HISS run on molecular O2 interstitial defect in low-density a-InGaZnO4 (4.75 g/cc), at a void-edge site hosting molecular O2 (S = 1) at q = 0, one O coordinated to Zn at 2.49 Å and the other to no metal (remark: a learned potential made the glass; not checked against measurements, and a related check on crystals missed; one site in one model) finished: transition level below conduction band (0/-2) = 0.54 eV, transition level below conduction band (0/-1) = 1.00 eV, transition level below conduction band (-1/-2) = 0.08 eV
HSE run on N on O's site in amorphous In-Ga-Zn oxide (In:Ga:Zn = 3:2:1), at an O site originally bonded to In at 2.08 Å, In at 2.13 Å, In at 2.27 Å (remark: a learned potential made the glass; not checked against measurements, and a related check on crystals missed; a single hole may be bound too weakly; one site in one model) finished: transition level below conduction band (+1/0) = 0.51 eV, transition level below conduction band (0/-1) = 0.98 eV, transition level above valence band (+1/0) = 1.88 eV, transition level above valence band (0/-1) = 1.40 eV